DFT results

Task: estimate the PBEsol+DMFT result for Sc3Co2Zn in P4/mmm.
Answer: largest lasting moment of a d shell in the paramagnet 0.229 μB, largest instantaneous moment of a d shell 1.429 μB and mass enhancement of the quasiparticles 1.352

Q: What does PBEsol+DMFT give for PtPdSi2 in P4/mmm?
A: The largest lasting moment of a d shell in the paramagnet is 0.014 μB, the largest instantaneous moment of a d shell is 0.752 μB and the mass enhancement of the quasiparticles is 1.005.

Q: What does PBEsol+DMFT give for WMo3S4Se2Te2 in P3m1 (P3m1-ordered, unlike-pair fraction 8%)?
A: The largest lasting moment of a d shell in the paramagnet is 0.058 μB, the largest instantaneous moment of a d shell is 1.761 μB and the mass enhancement of the quasiparticles is 1.085.

Task: estimate the PBEsol+DMFT result for VPdAu6 in C2/m.
Answer: largest lasting moment of a d shell in the paramagnet 3.044 μB and largest instantaneous moment of a d shell 3.272 μB

Q: What does PBEsol+DMFT give for W2Cr3N5 in P-6m2?
A: The largest lasting moment of a d shell in the paramagnet is 1.729 μB, the largest instantaneous moment of a d shell is 2.542 μB and the mass enhancement of the quasiparticles is 2.056.

Task: estimate the PBEsol+DMFT result for Fe3Zn in R-3m.
Answer: largest lasting moment of a d shell in the paramagnet 0.965 μB, largest instantaneous moment of a d shell 2.021 μB and mass enhancement of the quasiparticles 2.240

Task: estimate the PBEsol+DMFT result for Mo3Ir2Cu3 in R32.
Answer: largest lasting moment of a d shell in the paramagnet 0.119 μB, largest instantaneous moment of a d shell 1.774 μB and mass enhancement of the quasiparticles 1.087

Task: estimate the PBEsol+DMFT result for Co9B2Ge4 in I-42m (under uniaxial strain of +3% in the [001] direction).
Answer: largest lasting moment of a d shell in the paramagnet 0.290 μB, largest instantaneous moment of a d shell 1.428 μB and mass enhancement of the quasiparticles 1.573

Q: What does PBEsol+DMFT give for Ta2Pd2GeSi in Pmc21?
A: The largest lasting moment of a d shell in the paramagnet is 0.019 μB, the largest instantaneous moment of a d shell is 0.793 μB and the mass enhancement of the quasiparticles is 1.010.

Q: What does PBEsol+DMFT give for TiMnPd6 in P4/mmm?
A: The largest lasting moment of a d shell in the paramagnet is 4.089 μB and the largest instantaneous moment of a d shell is 4.170 μB.

Task: estimate the PBEsol+DMFT result for Cr7Pb in I4/mmm (keeping the Cr7Ga lattice).
Answer: largest lasting moment of a d shell in the paramagnet 0.273 μB, largest instantaneous moment of a d shell 1.980 μB and mass enhancement of the quasiparticles 1.329

Task: estimate the PBEsol+DMFT result for Co2PtNi in Pmma (at 8 GPa).
Answer: largest lasting moment of a d shell in the paramagnet 0.842 μB, largest instantaneous moment of a d shell 1.641 μB and mass enhancement of the quasiparticles 2.134

Q: What does PBEsol+DMFT give for FePt6Pd in P4/mmm?
A: The largest lasting moment of a d shell in the paramagnet is 2.932 μB and the largest instantaneous moment of a d shell is 3.076 μB.

Q: What does PBEsol+DMFT give for Zr4RhCo3 in P4/mmm?
A: The largest lasting moment of a d shell in the paramagnet is 0.501 μB, the largest instantaneous moment of a d shell is 1.499 μB and the mass enhancement of the quasiparticles is 1.518.

Q: What does PBEsol+DMFT give for HfMn2AsP in I4mm?
A: The largest lasting moment of a d shell in the paramagnet is 0.343 μB, the largest instantaneous moment of a d shell is 1.872 μB and the mass enhancement of the quasiparticles is 1.388.

Task: estimate the PBEsol+DMFT result for MgCrMn2B4 in Pmmm.
Answer: largest lasting moment of a d shell in the paramagnet 0.446 μB, largest instantaneous moment of a d shell 1.924 μB and mass enhancement of the quasiparticles 1.450

Task: estimate the PBEsol+DMFT result for RuAg2CuO4 in P2/m (on the lattice of FeAg2CuO4).
Answer: largest lasting moment of a d shell in the paramagnet 1.474 μB and largest instantaneous moment of a d shell 1.936 μB

Task: estimate the PBEsol+DMFT result for Zr2CrWTa4C8 in P-1.
Answer: largest lasting moment of a d shell in the paramagnet 1.632 μB and largest instantaneous moment of a d shell 2.426 μB

Task: estimate the PBEsol+DMFT result for KNi2IO6 in R3 (remark: not the ground state).
Answer: largest lasting moment of a d shell in the paramagnet 1.877 μB and largest instantaneous moment of a d shell 1.919 μB

Q: What does PBEsol+DMFT give for CaV2O4 in Cmcm (remark: not the ground state)?
A: The largest lasting moment of a d shell in the paramagnet is 0.864 μB, the largest instantaneous moment of a d shell is 1.778 μB and the mass enhancement of the quasiparticles is 2.366.

Task: estimate the PBEsol+DMFT result for MnS2 (manganese disulfide) in Fd-3m.
Answer: largest lasting moment of a d shell in the paramagnet 2.967 μB and largest instantaneous moment of a d shell 3.229 μB

Task: estimate the PBEsol+DMFT result for Ti3VC3N in R3m.
Answer: largest lasting moment of a d shell in the paramagnet 0.133 μB, largest instantaneous moment of a d shell 1.731 μB and mass enhancement of the quasiparticles 1.130

Task: estimate the PBEsol+DMFT result for MnNi2Ga in P4/mmm (remark: not the ground state).
Answer: largest lasting moment of a d shell in the paramagnet 3.348 μB and largest instantaneous moment of a d shell 3.530 μB

Q: What does PBEsol+DMFT give for Cu2GaMnSe4 in Aem2 (remark: not the ground state)?
A: The largest lasting moment of a d shell in the paramagnet is 4.288 μB and the largest instantaneous moment of a d shell is 4.353 μB.